Within PBEsol on HSE06 geometries, the In_Si defect in diamond cubic silicon (charge 0, spin 1/2, about Cs symmetry, nucleus: Si with 4 Si at 2.35 to 2.36 Å, 3.71 Å from the atom with the most spin, mean of 2 alike) (remark: the cell is far too small for this state; the isotropic part lacks core polarization) is found to have an A_iso(²⁹Si) of -4.81 MHz and a ²⁹Si anisotropic hyperfine parameter b (with A∥ = a + 2b) of -3.09 MHz.

The Bᵢ defect in alpha-quartz silica (P3₂21) (charge +2, spin 1/2, about C1 symmetry, nucleus: Si with 4 O at 1.56 to 1.71 Å and 1 B at 2.33 Å, 2.33 Å from the atom with the most spin) was studied in DD-PBE0 on HSE06 geometries (remark: this charge is never the stable one; the isotropic part lacks core polarization), where its A_iso(²⁹Si) equals -7.29 MHz and its ²⁹Si anisotropic hyperfine parameter b (with A∥ = a + 2b) equals -0.57 MHz.

Interstitial B in 4H-SiC (P63mc) (4H polytype, charge 0, spin 1/2, about Cs symmetry, nucleus: Si with 4 C at 1.86 to 1.90 Å, 4.38 Å from the atom with the most spin, mean of 2 alike) was studied in PBEsol on HSE06 geometries (remark: this charge is never the stable one; rough, as it's sensitive to the k-mesh; the isotropic part lacks core polarization), where its A_iso(²⁹Si) equals -13.4 MHz and its ²⁹Si anisotropic hyperfine parameter b (with A∥ = a + 2b) equals -0.98 MHz.